First-principles data

ordered Ba0.5Sr3.5CuCo3O12 in #38 by r2SCAN+U -> electric field gradient V_zz at Ba -1.00 ×10²¹ V/m², asymmetry parameter of the electric field gradient at Ba 0.63, absolute value of eQV_zz/h at the barium nucleus 5.68 MHz, highest nuclear quadrupole resonance frequency of barium 3.02 MHz, electric field gradient V_zz at Cu 2.52 ×10²¹ V/m², asymmetry parameter of the electric field gradient at Cu 0.05
BiI3 in #162 by r2SCAN+rVV10 -> electric field gradient V_zz at Bi 1.16 ×10²¹ V/m², asymmetry parameter of the electric field gradient at Bi 0.00, absolute value of eQV_zz/h at the bismuth nucleus 11.8 MHz, highest nuclear quadrupole resonance frequency of bismuth 1.97 MHz, electric field gradient V_zz at I -42.7 ×10²¹ V/m², asymmetry parameter of the electric field gradient at I 0.07
RhNb4S8 in P63/mmc by r²SCAN -> electric field gradient V_zz at Rh 1.68 ×10²¹ V/m², asymmetry parameter of the electric field gradient at Rh 0.00
Cs3Mg2Br7 in #139 by r2SCAN+rVV10 -> electric field gradient V_zz at Mg -0.35 ×10²¹ V/m², asymmetry parameter of the electric field gradient at Mg 0.00, absolute value of eQV_zz/h at the magnesium nucleus 1.69 MHz, highest nuclear quadrupole resonance frequency of magnesium 0.506 MHz
TiMo2GaC2 in #194 by r²SCAN -> electric field gradient V_zz at Ti 1.05 ×10²¹ V/m², asymmetry parameter of the electric field gradient at Ti 0.00, absolute value of eQV_zz/h at the titanium nucleus 6.25 MHz, highest nuclear quadrupole resonance frequency of titanium 1.34 MHz, electric field gradient V_zz at Mo 1.89 ×10²¹ V/m², asymmetry parameter of the electric field gradient at Mo 0.00
MgO6H12I8 in #2 by r2SCAN+rVV10 -> electric field gradient V_zz at Mg -0.158 ×10²¹ V/m², asymmetry parameter of the electric field gradient at Mg 0.77, absolute value of eQV_zz/h at the magnesium nucleus 0.763 MHz, highest nuclear quadrupole resonance frequency of magnesium 0.210 MHz
Y2Al in #139 by r²SCAN -> electric field gradient V_zz at Y -3.62 ×10²¹ V/m², asymmetry parameter of the electric field gradient at Y 0.00, electric field gradient V_zz at Al -2.27 ×10²¹ V/m², asymmetry parameter of the electric field gradient at Al 0.00, absolute value of eQV_zz/h at the aluminum nucleus 8.04 MHz, highest nuclear quadrupole resonance frequency of aluminum 2.41 MHz
AcPSe in #107 by r2SCAN+rVV10 -> electric field gradient V_zz at P -12.7 ×10²¹ V/m², asymmetry parameter of the electric field gradient at P 0.59
SrCrN3 in #63 by r²SCAN -> electric field gradient V_zz at Sr 2.42 ×10²¹ V/m², asymmetry parameter of the electric field gradient at Sr 0.47, absolute value of eQV_zz/h at the strontium nucleus 17.9 MHz, highest nuclear quadrupole resonance frequency of strontium 2.93 MHz, electric field gradient V_zz at Cr -2.33 ×10²¹ V/m², asymmetry parameter of the electric field gradient at Cr 0.18
YNi2Zn in #194 by r²SCAN -> electric field gradient V_zz at Y -6.56 ×10²¹ V/m², asymmetry parameter of the electric field gradient at Y 0.00, electric field gradient V_zz at Ni 1.63 ×10²¹ V/m², asymmetry parameter of the electric field gradient at Ni 0.00, absolute value of eQV_zz/h at the nickel nucleus 6.39 MHz, highest nuclear quadrupole resonance frequency of nickel 3.19 MHz
Sr3Ag2Bi4 in #12 by r2SCAN+rVV10 -> electric field gradient V_zz at Ag 6.52 ×10²¹ V/m², asymmetry parameter of the electric field gradient at Ag 0.00
Mg2Ag2Bi in #127 by r²SCAN -> electric field gradient V_zz at Mg 1.56 ×10²¹ V/m², asymmetry parameter of the electric field gradient at Mg 0.31, absolute value of eQV_zz/h at the magnesium nucleus 7.49 MHz, highest nuclear quadrupole resonance frequency of magnesium 2.21 MHz, electric field gradient V_zz at Ag -4.26 ×10²¹ V/m², asymmetry parameter of the electric field gradient at Ag 0.11
GaCrVO6 in #102 by r2SCAN+U -> electric field gradient V_zz at Ga -1.05 ×10²¹ V/m², asymmetry parameter of the electric field gradient at Ga 0.80, absolute value of eQV_zz/h at the gallium nucleus 4.34 MHz, highest nuclear quadrupole resonance frequency of gallium 2.39 MHz, electric field gradient V_zz at Cr -6.47 ×10²¹ V/m², asymmetry parameter of the electric field gradient at Cr 0.84
Rb2CaPbCl6 in #14 by r2SCAN+rVV10 -> electric field gradient V_zz at Rb -1.61 ×10²¹ V/m², asymmetry parameter of the electric field gradient at Rb 0.05, absolute value of eQV_zz/h at the rubidium nucleus 5.20 MHz, highest nuclear quadrupole resonance frequency of rubidium 2.60 MHz, electric field gradient V_zz at Ca 0.32 ×10²¹ V/m², asymmetry parameter of the electric field gradient at Ca 0.53
NaCu3Te2 in #166 by r²SCAN -> electric field gradient V_zz at Na -0.65 ×10²¹ V/m², asymmetry parameter of the electric field gradient at Na 0.00, absolute value of eQV_zz/h at the sodium nucleus 1.62 MHz, highest nuclear quadrupole resonance frequency of sodium 0.812 MHz, electric field gradient V_zz at Te 15.3 ×10²¹ V/m², asymmetry parameter of the electric field gradient at Te 0.00
Rb2NaAlH6 in #225 by r²SCAN -> electric field gradient V_zz at Rb 0.00 ×10²¹ V/m², electric field gradient V_zz at Na 0.00 ×10²¹ V/m², electric field gradient V_zz at Al 0.00 ×10²¹ V/m², electric field gradient V_zz at H 0.59 ×10²¹ V/m², asymmetry parameter of the electric field gradient at H 0.00, absolute value of eQV_zz/h at the hydrogen nucleus 0.041 MHz